DFT (r2SCAN) gives a neutral Zn vacancy in Fe3ZnC in Pm-3m (35-atom cell) a mean outward shift of the defect site's first shell of neighbours of 0.047 Å and a largest shift of a host atom of 0.118 Å.
DFT (r2SCAN) gives a neutral Sn vacancy defect (Vac_Sn) (site 2 of 2) in Pt12GaSn3 in P4/mmm (periodic cell with 32 atoms) a mean outward shift of the defect site's first shell of neighbours of -0.051 Å and a largest shift of a host atom of 0.123 Å.
DFT (r2SCAN) gives a neutral Ta vacancy (site 1 of 3) in Zr3Ta5C8 in C2/m (48-atom cell) a mean outward shift of the defect site's first shell of neighbours of 0.083 Å and a largest shift of a host atom of 0.105 Å.
DFT (r2SCAN) gives a neutral Si vacancy defect (Vac_Si) (site 1 of 3) in Si3CGe2 in Cm (periodic cell with 36 atoms) (remark: doubtful: the result may have an error that comes from the set-up or the analysis) a mean outward shift of the defect site's first shell of neighbours of 0.339 Å.
DFT (r2SCAN) predicts that a neutral Al-on-Ga antisite (site 3 of 4) in Ca2Ga5Al3 in P-4m2 (30-atom cell) has a mean outward shift of the defect site's first shell of neighbours of 0.021 Å and a largest shift of a host atom of 0.059 Å.
r2SCAN+rVV10 predicts that a neutral O vacancy defect (Vac_O) in CoCNO2H5Cl2 in C2/c (periodic cell with 48 atoms) has a mean outward shift of the defect site's first shell of neighbours of -0.842 Å and a largest shift of a host atom of 1.510 Å.
DFT (r2SCAN) predicts that a neutral Ta vacancy defect (Vac_Ta) (site 2 of 3) in Ta3Mo in Pmma (periodic cell with 32 atoms) (remark: doubtful: a label or description may not fit the structure that was computed) has a mean outward shift of the defect site's first shell of neighbours of -0.049 Å.
DFT (r2SCAN) predicts that a neutral Mg vacancy defect (Vac_Mg) (site 1 of 2) in Mg2IrCuO6 in R3 (periodic cell with 40 atoms) has a mean outward shift of the defect site's first shell of neighbours of 0.077 Å and a largest shift of a host atom of 0.148 Å.